Calculated properties

bare monoclinic-phase HfO2 (-111) substrate, C atom (bonded to 2 O, and to O and Hf of the surface) of intact adsorbed CO2, adsorption density 0.76 nm⁻²
functional: PBEsol ΔSCF on r2SCAN+rVV10 geometries
remark: its lab check passed, but had no case like this; less sure, as electrons probably drifted into a level that the hole pulls down
core-level C 1s binding energy (from the vacuum level of the adsorbate-free surface, calibrated to one measured line): 294.61 eV

amorphous SiO2 with 4.1 Si-CH3 per nm², C atom (in C2H4; bonded to 2 H and C, and to C of the surface) of reacted C2H4 (turned into C3H7 (with CH3 from the slab, on Si)), coverage 0.69 per nm²
functional: PBEsol ΔSCF on r2SCAN+rVV10 geometries
remark: its lab check passed, but had no case like this; one small patch, and a learned potential made the glass; other products may be lower
core-level C 1s binding energy (from the vacuum level of the adsorbate-free surface, calibrated to one measured line): 289.83 eV

bare α-Al2O3(0001), C atom (in C2H5Al; bonded to 2 H, C and Al) of reacted AlEt3 (split into C2H5Al (on O) and 2 × C2H5 (on Al)), coverage 0.73 per nm²
functional: PBEsol ΔSCF on r2SCAN+rVV10 geometries
remark: its lab check passed, but had no case like this; other products may be lower
core-level C 1s binding energy (from the vacuum level of the adsorbate-free surface, calibrated to one measured line): 288.26 eV

H/Ru(0001) (1 ML, fcc hollow), C atom (in C4HF6; bonded to H and 2 C, and to Ru of the surface) of reacted hexafluorobutadiene (turned into C4HF6 (with H from the slab, on Ru)), adsorption density 0.99 nm⁻²
functional: r2SCAN ΔSCF on r2SCAN+rVV10 geometries
remark: its lab check passed, but had no case like this; other products may be lower
core-level C 1s binding energy (from the Fermi level, calibrated to one measured line): 284.12 eV

bare (0001) face of beta-Si3N4, C atom (bonded to H and 2 C, and to N of the surface) of intact adsorbed pyridine, adsorption density 0.67 nm⁻²
functional: HSE06 ΔSCF on r2SCAN+rVV10 geometries
remark: its lab check passed, but had no case like this; the surface is metastable, as it has a lower form
core-level C 1s binding energy (from the vacuum level of the adsorbate-free surface, calibrated to one measured line): 291.61 eV

bare AlN(10-10), C atom (bonded to 3 H and C; one of 2 alike) of intact adsorbed iPrOH, coverage 1.08 per nm²
functional: HSE06 ΔSCF on r2SCAN+rVV10 geometries
remark: its lab check passed, but had no case like this; at best metastable, as a reacted form is lower
core-level C 1s binding energy (from the vacuum level of the adsorbate-free surface, calibrated to one measured line): 290.60 eV

bare W(110), C atom (in CH3Ga; bonded to 3 H and Ga) of reacted GaMe3 (split into CH3Ga (on W) and 2 × CH3 (on W)), coverage 0.88 per nm²
functional: r2SCAN ΔSCF on r2SCAN+rVV10 geometries
remark: its lab check passed, but had no case like this; other products may be lower
core-level C 1s binding energy (from the Fermi level, calibrated to one measured line): 283.58 eV

adsorbate-free Si(100) with buckled Si-Si dimers in a p(2×2) arrangement, C atom (in C2H6N; bonded to 3 H and N; one of 2 alike) of reacted SiH3(NMe2) (split into SiH3 (on Si) and C2H6N (on Si)), adsorption density 0.85 nm⁻²
functional: r2SCAN ΔSCF on r2SCAN+rVV10 geometries
remark: its lab check passed, but had no case like this; other products may be lower
core-level C 1s binding energy (from the vacuum level of the adsorbate-free surface, calibrated to one measured line): 290.56 eV

bare Mo(110) surface, C atom (bonded to H, 2 C and Hf; C-C 1.42 to 1.47 Å, C-Hf 2.47 Å) of intact adsorbed HfCp2Me2, adsorption density 0.89 nm⁻²
functional: PBEsol ΔSCF on r2SCAN+rVV10 geometries
remark: its lab check passed, but had no case like this; partly dissociated, with a bond stretched by over 18%; at best metastable, as a reacted form is lower
core-level C 1s binding energy (from the Fermi level, calibrated to one measured line): 284.21 eV

clean NiSi(010) (Pnma setting, b the shortest axis), C atom (bonded to 3 H and Si; one of 3 alike) of intact adsorbed SiMe3(OMe), adsorption density 0.89 nm⁻²
functional: r2SCAN ΔSCF on r2SCAN+rVV10 geometries
remark: its lab check passed, but had no case like this; the thin slab distorts; the surface is metastable, as it has a lower form
core-level C 1s binding energy (from the Fermi level, calibrated to one measured line): 284.56 eV

bare RuAl(110), C atom (in C10H9Co2O4; bonded to C and 2 Co, and to 2 Ru of the surface) of reacted dicobalt hexacarbonyl tert-butylacetylene (split into C10H9Co2O4 (on Al and Ru), 2 × CO (on Ru) and H (on Ru)), coverage 1.00 per nm²
functional: r2SCAN ΔSCF on r2SCAN+rVV10 geometries
remark: its lab check passed, but had no case like this; other products may be lower
core-level C 1s binding energy (from the Fermi level, calibrated to one measured line): 284.06 eV